Calculated properties

AlF3, F PKA, α-AlF3 structure, bonded to 2 Al, 176-atom cell at 0 K, kicked about 3° off the line of one of its bonds, towards that neighbour, 3° from pointing at a bonded neighbour, 124° from the c axis, on a line that passes 0.1 Å from the Al atom 1.8 Å ahead, one trajectory after a recoil of 56.3 eV; r2SCAN molecular dynamics (remark: the pseudopotentials are a few % off in the closest collision); E_kin of the PKA at 2.83 fs 43.29 eV; E_kin of the PKA at 4.3 fs 14.19 eV; E_kin of the PKA at 6.13 fs 0.43 eV; E_kin of the PKA at 9.44 fs 3.28 eV; E_kin of the PKA at 13.42 fs 4.03 eV; E_kin of the PKA at 20.31 fs 5.02 eV
Si2N2O, N PKA, sinoite structure, axes c < b < a, bonded to 3 Si, 200-atom cell at 0 K, kicked along [-0.82 0.89 1], 38° from pointing at a bonded neighbour, on a line that passes 1.0 Å from the O atom 2.5 Å ahead, one trajectory after a recoil of 20.6 eV; r2SCAN molecular dynamics; E_kin of the PKA at 25.89 fs 2.65 eV; E_kin of the PKA at 38.94 fs 1.54 eV; E_kin of the PKA at 60.3 fs 0.47 eV; E_kin of the PKA at 87.99 fs 0.38 eV; E_kin of the PKA at 130.09 fs 0.05 eV; E_kin of the PKA at 196.18 fs 0.04 eV
BN in F-43m, B PKA, bonded to 4 N, 184-atom cell at 0 K, kicked along [-1 0.15 0.55], 46° from pointing at a bonded neighbour, on a line that passes 0.7 Å from the N atom 2.9 Å ahead, one trajectory after a recoil of 97.2 eV; r2SCAN molecular dynamics; E_kin of the PKA at 23.05 fs 1.72 eV; E_kin of the PKA at 34.42 fs 0.65 eV; E_kin of the PKA at 51.45 fs 0.84 eV; E_kin of the PKA at 76.62 fs 0.06 eV; E_kin of the PKA at 114.61 fs 0.66 eV; E_kin of the PKA at 172.57 fs 0.78 eV